* La/Nb co-doped tetragonal ZrO₂ (P42/nmc) with 6.25% La and 6.25% Nb on the cation sites, film constrained in plane to the (001) net of the polar phase, biaxially strained by 0%, own lowest-energy orientation, alloy modeled by one Zr₂₈La₂Nb₂O₆₄ SQS: DFT (LDA) (remark: not checked against measurements) pseudocubic short-axis length 5.052 Å, second-longest pseudocubic lattice parameter 5.060 Å, length of the longest pseudocubic cell edge 5.231 Å
* non-polar orthorhombic HfO₂ (space group Pbcn) co-doped with 12.5 cat.% Ga and 12.5 cat.% Ta, no applied stress, one SQS realization with cell contents Hf₂₄Ga₄Ta₄O₆₄: DFT-PBEsol (remark: not checked against measurements) pseudocubic short-axis length 4.849 Å, second-longest pseudocubic lattice parameter 5.136 Å, length of the longest pseudocubic cell edge 5.677 Å
* polar o-HfO₂ with 3.12% of the cations replaced by Mg and 1.56% of the O sites left vacant as compensation, film constrained in plane to the (001) net of the polar phase, biaxially strained by +1%, own lowest-energy orientation, alloy modeled by one Hf₃₁MgO₆₃ SQS: DFT (LDA) (remark: not checked against measurements) pseudocubic short-axis length 4.950 Å, second-longest pseudocubic lattice parameter 5.025 Å, length of the longest pseudocubic cell edge 5.226 Å
* Lu-doped, O-deficient tetragonal ZrO₂ (P42/nmc) with Lu on 6.25% of cation sites and compensating vacancies on 1.56% of O sites, film constrained in plane to the (111) net of the polar phase, biaxially strained by 0%, own lowest-energy orientation, alloy modeled by one Zr₃₀Lu₂O₆₃ SQS: DFT (LDA) (remark: not checked against measurements) pseudocubic short-axis length 5.040 Å, second-longest pseudocubic lattice parameter 5.049 Å, length of the longest pseudocubic cell edge 5.120 Å
* tetragonal P42/nmc phase of HfO₂ with Y (12.5% of cation sites) and Si (6.25% of cation sites), charge-balanced by vacancies on 3.12% of the O sublattice, no applied stress, one SQS realization with cell contents Hf₂₆Y₄Si₂O₆₂: DFT-PBEsol (remark: not checked against measurements) pseudocubic short-axis length 5.082 Å, second-longest pseudocubic lattice parameter 5.113 Å, length of the longest pseudocubic cell edge 5.116 Å
* Ga-V co-doped m-Hf₀.₅Zr₀.₅O₂ (P21/c), 9.38 cat% Ga and 9.38 cat% V, no applied stress, one SQS realization with cell contents Hf₁₃Zr₁₃Ga₃V₃O₆₄: DFT (r2SCAN) (remark: not checked against measurements) pseudocubic short-axis length 5.092 Å, second-longest pseudocubic lattice parameter 5.097 Å, length of the longest pseudocubic cell edge 5.364 Å
* Ti-doped m-Hf₀.₅Zr₀.₅O₂ (P21/c), 37.5 cat% Ti, no applied stress, one SQS realization with cell contents Ti₁₂Hf₁₀Zr₁₀O₆₄: r²SCAN+rVV10 (remark: not checked against measurements) pseudocubic short-axis length 5.000 Å, second-longest pseudocubic lattice parameter 5.076 Å, length of the longest pseudocubic cell edge 5.226 Å
* Ca-doped, O-deficient tetragonal Hf₀.₅Zr₀.₅O₂ (P42/nmc) with Ca on 9.38% of cation sites and compensating vacancies on 4.69% of O sites, no applied stress, one SQS realization with cell contents Zr₁₅Hf₁₄Ca₃O₆₁: r²SCAN+rVV10 (remark: not checked against measurements; the tetragonal cell is distorted, and is tetragonal only on average; nearer to cubic than to tetragonal) pseudocubic short-axis length 5.106 Å, second-longest pseudocubic lattice parameter 5.118 Å, length of the longest pseudocubic cell edge 5.127 Å